Within r²SCAN, an In atom (bonded to 5 O; to 6 O without the defect; 2.39 Å from the defect) at an O vacancy (charge 0; the missing O was bonded to 3 In and 1 Zn; nearest metals In at 1.2 Å, In at 2.2 Å, In at 2.4 Å, Zn at 2.6 Å and In at 3.6 Å) in amorphous In-Zn oxide (In:Zn = 2:1) (remark: such values missed their lab check, which had only other elements; a learned potential made the glass; it may ionize in a larger cell) is found to have a nuclear quadrupole interaction constant C_Q(¹¹⁵In) of 261 MHz and an EFG asymmetry parameter η of 0.81.
Within r²SCAN, the H(i)–Mg(Ti) center in rutile (TiO2) (charge state -1, C1 symmetry) (remark: the perfect host has unstable modes in r2SCAN) is found to have a H–O bond length at the defect of 0.975 Å, a H...O separation between the hydrogen of the defect and the closest acceptor it points towards of 2.092 Å and a net spin magnetic moment of 0 μ_B.
Cr at the [-111] Σ13 (431) symmetric tilt grain boundary in bcc Mo (most energetically favourable site, 1 impurity atom per 1.01 nm²) was studied in r²SCAN, where its nearest Mo neighbor distance of the Cr solute equals 2.41 Å, its Cr solute charge from Bader analysis equals 0.06 e, its on-site moment of the Cr solute by Hirshfeld population analysis equals 0.00 μ_B and its Voronoi volume VV of solute Cr equals 14.6 Å³.
Within LAK on r²SCAN geometries, an O atom (bonded to 1 In, 1 Ga and 2 Zn; 3.87 Å from the defect) at interstitial H (charge +1; as a hydroxyl; nearest metals Zn at 2.5 Å, Ga at 2.5 Å, Zn at 2.5 Å, In at 2.7 Å and In at 2.7 Å) in a-InGaZnO (In:Ga:Zn = 2:1:2) (remark: such values missed their lab check; a learned potential made the glass; includes a lasting rearrangement of the glass) is found to have a nuclear quadrupole coupling constant C_Q of ¹⁷O of 2.41 MHz.